formula; symmetry; case; theory; remark; result; experimental value
barium palladium hafnium oxide Ba5PdHf4O14; P4/m; (001)-oriented surface; r²SCAN+rVV10; -; E_vac − E_VBM 3.49 eV; -
Al2MoO6; P42/mnm; -; Meep, on r²SCAN+U with the gap of HSE06; -; "wire-grid polarizer extinction ratio at 248 nm 19.1 dB; 248 nm transmittance as a wire-grid polarizer 42 %"; -
zinc beryllium aluminum oxide Zn3BeAl8O16; P-4m2; (001)-oriented surface; DFT (r2SCAN); -; surface energy σ 1.60 J m-2; -
Zn4InO5(NO3); P2_1; -; r²SCAN+rVV10; -; formation energy from the elements -1.26 eV/atom; -
radium lead oxide Ra3PbO; P6_3/mmc; temperature: 300, bands: hse06, doping: 20; Boltzmann transport with scattering in proportion to the density of states (r²SCAN's bands fitted to HSE06's, with spin-orbit coupling); -; "thermopower at 300 K for electron doping of 10²⁰ cm⁻³ in the DOS scattering model -2 μV/K; thermoelectric power for 10²⁰ holes/cm³ at 300 K in the DOS scattering model 0.0 μV/K"; -
coesite (silicon(IV) oxide); -; -; Boltzmann equation in r²SCAN; -; "fractional contribution of intermode tunnelling to κ_ph at T = 300 K from the phonon Boltzmann equation in r2SCAN 6.70 %; r2SCAN anisotropy ratio (max/min) of the lattice thermal conductivity κ_L at 300 K 1.7; lowest directional κ_L at 300 K (r2SCAN) 6.96 W m-1 K-1; average frequency-normalised phonon broadening at 300 K at the r2SCAN level 1.2 %; Tr(κ_L)/3 at 300 K from DFT (r2SCAN) and the Boltzmann transport equation 9.04 W m-1 K-1"; SiO2 (amorphous, fused silica (transparent)): thermal conductivity = 1.38 W/(m K)
Hg-Tl compound Hg2Tl3; I-43d; -; DFT (r2SCAN); -; total magnetic moment per atom 0.00 μB per atom; -
tetragonal NiZn(101) surface; -; NSP calculation; DFT (r2SCAN); -; surface energy σ 1.67 J m-2; -
Sc4CO3; Pm-3m; -; DFT (r2SCAN); -; volume per atom 11.4 Å3/atom; -
MnAl2O4; Fd-3m; temperature: 300; Boltzmann equation in PET-OMat, on a structure that the potential relaxed and DFT didn't; -; "isotropic average of the lattice thermal conductivity κ_l at 300 K from MLP-based BTE calculations 13.08 W m-1 K-1; largest principal value of the lattice thermal conductivity tensor at 300 K (machine learning interatomic potential, phonon BTE) 13.08 W m-1 K-1; min. principal κ_L (300 K, BTE, MLIP) 13.08 W m-1 K-1; MLIP-based Boltzmann-transport lattice thermal conductivity anisotropy (highest/lowest direction) at 300 K 1.00; average isotopically pure lattice thermal conductivity at 300 K (BTE, machine-learning potential) 13.09 W m-1 K-1; phonon ⟨Γ/ω⟩ at 300 K (MLIP, BTE) 1.50 %"; -
chromium(III) phosphide; P-6m2; -; DFT (r2SCAN); -; "density ρ 5.69 g/cm3; energy above the convex hull of competing phases 185 meV per atom; cohesive energy of the solid 3.82 eV/atom; total DOS at the Fermi energy 0.47 per eV per atom"; CrP (Pnma): density = 5.484 g/cm³ (X-ray)
CsNbO2F2; I4/mcm; -; DFT (r2SCAN); -; formation energy from the elements -3.12 eV/atom; -
Co-Cu-Al compound CoCuAl3; Cmcm; -; DFT (r2SCAN); -; total magnetic moment per atom 0.00 μB per atom; -
MoB2S4; P-6m2; -; hybrid DFT (HSE06); -; computed band gap E_g 2.05 eV; -
LiGaGe2Si5As2; P3m1; -; r²SCAN+rVV10; without scattering by electrons; "κ_lat along the a axis at 300 K from the phonon Boltzmann equation in r2SCAN 20.81 W m-1 K-1; lattice thermal cond. κ_latt ∥ b (T = 300 K, r2SCAN, Boltzmann eq.) 20.81 W m-1 K-1; phonon thermal conductivity along the c axis at 300 K from r2SCAN Boltzmann transport calculations 2.18 W m-1 K-1; directionally averaged lattice thermal conductivity κ_l at 300 K for a monoisotopic composition (Peierls–Boltzmann equation, r2SCAN) 15.41 W m-1 K-1; largest principal value of the r2SCAN BTE lattice thermal conductivity tensor at 300 K 20.81 W m-1 K-1"; -
RbBaSnNbO6; F-43m; -; DFT (r2SCAN); -; bulk elastic modulus 171 GPa; -